First-principles data

| Compound | Symmetry | Case | Functional | Remark | Result |
|---|---|---|---|---|---|
| In<sub>6</sub>YCa | P4/mmm | lanthanum-for-yttrium substitution (LaY), 1 of 4 replaced | r²SCAN+SOC | - | electronic DOS in a window of about ±0.4 eV centered on the Fermi energy 0.449 states/eV per atom |
| HfTi<sub>2</sub>CN<sub>2</sub> | P-3m1 | - | r2SCAN | - | electronic DOS in a window of about ±0.4 eV centered on the Fermi energy 0.328 states/eV per atom |
| Hf6PtBi | Pm-3 | - | HSE06 | - | electronic DOS in a window of about ±0.4 eV centered on the Fermi energy 0.594 states/eV per atom |
| Nb<sub>6</sub>TaC<sub>3</sub>N<sub>4</sub> | Cm | neutral tantalum antisite on the niobium site (TaNb) (site 6 of 6), supercell size: 42 atoms | r2SCAN | - | electronic DOS in a window of about ±0.4 eV centered on the Fermi energy 0.458 states/eV per atom |
| SnZn<sub>2</sub>AuSr | I4mm | germanium-for-tin substitution (GeSn), with 20% germanium | LDA | - | electronic DOS in a window of about ±0.4 eV centered on the Fermi energy 0.359 states/eV per atom |
| ordered Hf<sub>0.75</sub>Zr<sub>0.25</sub>PtPd<sub>2</sub> | I4/mmm | - | PBEsol | - | electronic DOS in a window of about ±0.4 eV centered on the Fermi energy 0.388 states/eV per atom; enthalpy of mixing ΔH<sub>mix</sub> from the P4/mmm end members HfPtPd<sub>2</sub> and ZrPtPd<sub>2</sub> 0.803 meV atom⁻¹ |
| SnYBa<sub>2</sub>O<sub>6</sub> | Fm-3m | carbon-for-oxygen substitution (CO), with 16.7% carbon | PBEsol | - | electronic DOS in a window of about ±0.4 eV centered on the Fermi energy 0.452 states/eV per atom |
| CoIrLaSi<sub>2</sub> | I-4m2 | neutral silicon vacancy (VSi), supercell size: 25 atoms | r2SCAN | - | electronic DOS in a window of about ±0.4 eV centered on the Fermi energy 0.522 states/eV per atom |
| Ni<sub>2</sub>TaTe<sub>3</sub> | P2<sub>1</sub>/m | - | r²SCAN+rVV10 | - | electronic DOS in a window of about ±0.4 eV centered on the Fermi energy 0.521 states/eV per atom |
| Ca2Rh4InGa3 | P-4m2 | neutral Ga vacancy (5-fold site), 30-atom cell | optB88-vdW | - | electronic DOS in a window of about ±0.4 eV centered on the Fermi energy 0.489 states/eV per atom |
| ordered W<sub>1.5</sub>Mo<sub>0.5</sub>CuAl<sub>5</sub> | P4/mmm | zinc-for-aluminum substitution (ZnAl) (next to 6 Al, 2 Cu, 1 Mo and 3 W), 1 of 20 replaced | HSE06 | - | electronic DOS in a window of about ±0.4 eV centered on the Fermi energy 0.094 states/eV per atom |
| AuCuInSn3 | P3m1 | As substituting for Sn (site 4 of 6), 1 in 18 | optPBE-vdW | - | electronic DOS in a window of about ±0.4 eV centered on the Fermi energy 0.404 states/eV per atom |
| ZnPtBa | P6<sub>3</sub>/mmc | - | HSE06 | doubtful | electronic DOS in a window of about ±0.4 eV centered on the Fermi energy 0.321 states/eV per atom |
| Ti<sub>3</sub>AsSe<sub>3</sub> | P6<sub>3</sub>/m | - | PBEsol | - | electronic DOS in a window of about ±0.4 eV centered on the Fermi energy 0.652 states/eV per atom; arithmetic mean of the Voigt and Reuss shear moduli 43.35 GPa; isotropic Young's modulus in the Voigt–Reuss–Hill (VRH) scheme 107.0 GPa; elastic stiffness constant C<sub>11</sub> 108.3 GPa; elastic stiffness constant C<sub>12</sub> 43.19 GPa; elastic stiffness constant C<sub>13</sub> 42.51 GPa |
| Nb6FeSn2 | P31m | - | LDA | - | electronic DOS in a window of about ±0.4 eV centered on the Fermi energy 0.811 states/eV per atom |
| MoIr6Rh | P-6m2 | neutral B interstitial, 24-atom cell | HSE12s | - | electronic DOS in a window of about ±0.4 eV centered on the Fermi energy 0.777 states/eV per atom |